At the DFT-PBEsol level, YRhAu2(100) surface (space group I4/mmm) (thickness t = 6.0 Å) shows an E_surf of 1.83 J/m².
At the N12 level, Ta3Mo(100) surface (space group C2/m) (thickness t = 9.2 Å) (remark: doubtful: it includes the strain energy of another functional's geometry) shows an E_surf of 2.81 J/m².
At the r2SCAN+rVV10 level, PbN3Br(010) surface (space group Pnma) (thickness t = 6.3 Å) shows an E_surf of 0.38 J/m².
According to PET-MAD-S 1.6 (machine-learned potential), the (11-20) surface of KMg2Cd2As3 (space group R-3m) (11.0 Å film) has an E_surf of 0.56 J/m².